- Tl4HgTe3 in I4/mcm: HSE06 hybrid DFT calculated band gap 0.00 eV
- K2FeSiO4 in Pc: r2SCAN meta-GGA D_calc 3.24 g/cc, decomposition energy ΔEd (compound minus competing phases) 41 meV atom⁻¹, cohesion energy 5.02 eV per atom
- Yb2AgAuSb2 (ytterbium silver gold antimonide) in P3m1, NM calculation: r2SCAN meta-GGA atomic volume 24.2 Å³ per atom
- intermetallic Hf4Ni3Au in Amm2, temperature: 1600: PET-MAD, by classical dynamics at 300 K linear thermal expansion coefficient at 300 K from molecular dynamics with a universal interatomic potential 9.2 ppm/°C
- RaPtI6 (radium platinum iodide) in R-3: r²SCAN+rVV10 net spin moment 0.00 μ_B/atom
- AsSeS in Fdd2: r2SCAN meta-GGA atomic volume 27.6 Å³ per atom
- BaPb2Cl6 (barium lead chloride) in P-62c: r²SCAN+rVV10 E_f -1.97 eV per atom
- Mn3CoP4 in Pm: r2SCAN meta-GGA net spin moment 0.00 μ_B/atom
- BaSnN2 (barium tin nitride) in P212121, NM calculation: r2SCAN meta-GGA E_f -0.44 eV per atom
- intermetallic Ni7Cu in P4/mmm: r2SCAN meta-GGA net spin moment 0.59 μ_B/atom
- Ag2BiTeI3 in Pm: r²SCAN+rVV10 E_f -0.30 eV per atom
- Sr(OH)F (strontium hydroxyfluoride) in P-421m: r²SCAN+rVV10 atomic volume 12.7 Å³ per atom
- Ra2PbSn2S5 in P-1: r²SCAN+rVV10 E_f -1.28 eV per atom
- CsCu2VSe4 (cesium copper vanadium selenide) in Pma2: r2SCAN meta-GGA E_f -0.84 eV per atom
- IrSeBr in P63mc: r²SCAN+D4 atomic volume 23.0 Å³ per atom
- ZrNi2Si3 (zirconium nickel silicide) in I4/mmm: r2SCAN meta-GGA bulk modulus K 173 GPa